Simulation summary

We ran PBEsol on Li2MnCoP2 (P-4m2) (+0.5% biaxial strain in the (001) plane) and found that its frequency of the lowest Γ-point optical mode (negative values denote imaginary frequencies) is 235.6 cm^-1.
We ran PET-OMat-S (machine-learned potential) on CaPbH4 (Pmn2_1) and found that its frequency of the lowest Γ-point optical mode (negative values denote imaginary frequencies) is 26.05 cm^-1.
When BiMg3PAs2 (P-6m2) (at 1 GPa) is calculated with PBEsol, the frequency of the lowest Γ-point optical mode (negative values denote imaginary frequencies) is -33.80 cm^-1.
We ran MACE-MPA-0 (machine-learned potential) on tetramanganese nitride (P-43m) and found that its frequency of the lowest Γ-point optical mode (negative values denote imaginary frequencies) is 63.35 cm^-1.
We ran rigid-ion Morse (force field) on ordered Mg0.5Zn0.5O (R-3m) (+1.5% biaxial strain in the (0001) plane) and found that its frequency of the lowest Γ-point optical mode (negative values denote imaginary frequencies) is 184.2 cm^-1.
We ran LDA on CuMo (P4/mmm) and found that its frequency of the lowest Γ-point optical mode (negative values denote imaginary frequencies) is 167.5 cm^-1.
We ran PET-OMat-S (machine-learned potential) on ordered AlAs0.5Sb0.5 (P3m1) (-2% biaxial strain in the (0001) plane) and found that its frequency of the lowest Γ-point optical mode (negative values denote imaginary frequencies) is 33.93 cm^-1.
When TiSiC2 (R3m) is calculated with PET-OMat-S (machine-learned potential), the frequency of the lowest Γ-point optical mode (negative values denote imaginary frequencies) is 151.9 cm^-1.
When HfSnO4 (Cmmm) is calculated with PET-OMat-S+D3(BJ) (machine-learned potential), the frequency of the lowest Γ-point optical mode (negative values denote imaginary frequencies) is 59.75 cm^-1.
We ran LDA on trigonal Te (P3121) (-1.5% biaxial strain in the (10-10) plane, other dimensions held) and found that its frequency of the lowest Γ-point optical mode (negative values denote imaginary frequencies) is 79.41 cm^-1.
We ran MACE-MPA-0 (machine-learned potential) on ScYAl2O6 (Imm2) and found that its frequency of the lowest Γ-point optical mode (negative values denote imaginary frequencies) is -75.81 cm^-1.
We ran LDA on Ga2BAs3 (Imm2) (-3% biaxial strain in the (010) plane) and found that its frequency of the lowest Γ-point optical mode (negative values denote imaginary frequencies) is 73.86 cm^-1.
When wurtzite InP (P63mc) (-2% biaxial strain in the (0001) plane) is calculated with PET-OMAD-S+D3(BJ) (machine-learned potential), the frequency of the lowest Γ-point optical mode (negative values denote imaginary frequencies) is 45.55 cm^-1.
We ran r²SCAN on fluorite-type cobalt disilicide (+2.4% biaxial strain in the (001) plane, other dimensions held) and found that its frequency of the lowest Γ-point optical mode (negative values denote imaginary frequencies) is 299.1 cm^-1.
We ran PBE on GeBi2Te4 (I-4m2) and found that its frequency of the lowest Γ-point optical mode (negative values denote imaginary frequencies) is -94.96 cm^-1.
When HgZn3S4 (Pm) (+3% biaxial strain in the (010) plane, other dimensions held) is calculated with Stillinger-Weber (force field), the frequency of the lowest Γ-point optical mode (negative values denote imaginary frequencies) is 63.14 cm^-1.
We ran MACE-MPA-0 (machine-learned potential) on Hg2MgSTe2 (P3m1) and found that its frequency of the lowest Γ-point optical mode (negative values denote imaginary frequencies) is 21.50 cm^-1.
When ordered Sn0.5Si0.5C (R3m) is calculated with SevenNet-0 (machine-learned potential), the frequency of the lowest Γ-point optical mode (negative values denote imaginary frequencies) is 173.7 cm^-1.
We ran PBEsol on Si3Sb4 (P31c) and found that its frequency of the lowest Γ-point optical mode (negative values denote imaginary frequencies) is 26.62 cm^-1.
We ran MACE-MPA-0+D3(BJ) (machine-learned potential) on ordered Hf0.75Zr0.25O2 (Pmm2) (at 2 GPa) and found that its frequency of the lowest Γ-point optical mode (negative values denote imaginary frequencies) is 79.41 cm^-1.
When ordered In0.5Ga0.5Sb (P3m1) is calculated with MACE-MPA-0 (machine-learned potential), the frequency of the lowest Γ-point optical mode (negative values denote imaginary frequencies) is 42.86 cm^-1.
We ran PBE+D3(BJ) on ZrPCl (P3m1) (-1.2% biaxial strain in the (0001) plane) and found that its frequency of the lowest Γ-point optical mode (negative values denote imaginary frequencies) is 136.0 cm^-1.
When Cd3BeS2Se2 (P3m1) is calculated with PBEsol, the frequency of the lowest Γ-point optical mode (negative values denote imaginary frequencies) is 26.26 cm^-1.
When WC-type molybdenum monophosphide (+1.2% biaxial strain in the (0001) plane) is calculated with PBEsol, the frequency of the lowest Γ-point optical mode (negative values denote imaginary frequencies) is 398.4 cm^-1.
We ran PBE+D3(BJ) on magnesium tin nitride (P3m1) and found that its frequency of the lowest Γ-point optical mode (negative values denote imaginary frequencies) is 126.2 cm^-1.
We ran PBEsol on marcasite-type ruthenium diantimonide (Pnnm) (+1.5% biaxial strain in the (100) plane) and found that its frequency of the lowest Γ-point optical mode (negative values denote imaginary frequencies) is 89.08 cm^-1.
We ran PET-OMat-S (machine-learned potential) on wurtzite gallium(III) antimonide and found that its frequency of the lowest Γ-point optical mode (negative values denote imaginary frequencies) is 40.24 cm^-1.
When Cu3Hf (P6_3/mmc) is calculated with PET-OMat-S (machine-learned potential), the frequency of the lowest Γ-point optical mode (negative values denote imaginary frequencies) is -52.92 cm^-1.
When ReSSe (P-3m1) is calculated with rev-vdW-DF2, the frequency of the lowest Γ-point optical mode (negative values denote imaginary frequencies) is 20.17 cm^-1.
We ran LDA+U on MoLiCsSe4 (F-43m) and found that its frequency of the lowest Γ-point optical mode (negative values denote imaginary frequencies) is -45.56 cm^-1.
When cubic barium dichloride (Fm-3m) is calculated with PBE+D3(BJ), the frequency of the lowest Γ-point optical mode (negative values denote imaginary frequencies) is 126.3 cm^-1, the relative permittivity εr (electronic contribution, averaged over directions) is 2.946, the direction-averaged n(0) is 1.716 and the extraordinary minus ordinary refractive index is 0.000. Measurements on BaCl2 (monoclinic) find a refractive index of 1.7361 (single value).
When hexagonal close-packed titanium is calculated with r²SCAN, the frequency of the lowest Γ-point optical mode (negative values denote imaginary frequencies) is 147.9 cm^-1.